Calculated properties

PBEsol predicts that a neutral Sn vacancy (site 2 of 2) in MgSnSb [P1] (24-atom cell, from the pure elements) has an E_form of 1.50 eV.
r2SCAN gives BeCd3Se3Te [R3m, No. 160] a transverse acoustic velocity vT in polycrystalline form of 1.914 km s⁻¹ and a Debye characteristic temperature from elastic data of 213.1 K.
HSE06 predicts that P on the Te site (P_Te) (site 2 of 5) in ordered Sn0.125Ge0.875Se0.375Te0.625 [Pm, No. 6] (1 in 10) (remark: doubtful: it includes the strain energy of another functional's geometry) has an energy of substitution of 0.70 eV.
HSE06 gives Pd on the S site (Pd_S) (site 8 of 8) in AsS2 [P21, No. 4] (1 in 16) a calculated largest eigenvalue gap in the neighborhood of the Fermi level of 1.657 eV and a calculated ε(lowest unoccupied) − ε(highest occupied) of 1.657 eV.
r2SCAN gives the (010) surface of IrY3 [Pnma, No. 62] (13.8 Å film) a N(E) within ~0.2 eV of EF of 1.152 states/eV per atom.
r²SCAN+rVV10 gives Ag on the Mn site (Ag_Mn) (site 2 of 3) in Mn3O6W [R3, No. 146] (1 in 12) a net magnetic moment of the simulation cell (spin only) of 16 μ_B and a maximum site-projected spin moment of 4.279 μ_B.
r2SCAN gives Pt on the Co site (Pt_Co) in full-Heusler AlCo2Fe (1 in 16) a net magnetic moment of the simulation cell (spin only) of 41.01 μ_B and a maximum site-projected spin moment of 3.015 μ_B.
r2SCAN predicts that Hf4TaN4 [I4/m] has a formation energy from the elements of -1.63 eV per atom.